Simulation summary

Q: What does detailed balance with unit sticking on optB88-vdW//rev-vdW-DF2 give for cyclo[C(CHCH3)CHCHCHCH] adsorbed on Ru/Si-terminated CsCl-type RuSi(110) (remark: the same calculation in rev-vdW-DF2 missed its lab check on binding energies)?
A: The log₁₀ of the desorption rate coefficient in s⁻¹ at 200 °C is 1.9, the log₁₀ of the desorption rate coefficient in s⁻¹ at 300 °C is 4.8 and the log₁₀ of the desorption rate coefficient in s⁻¹ at 400 °C is 6.7.

Task: estimate the ωB97M-V//ωB97X-D3(BJ) result for the gas-phase dissociation TeH(NMe2)⁻ (in loosely held pieces) → Te(NMe2) + H⁻ (remark: not checked against measurements).
Answer: E_diss at 0 K 2.43 eV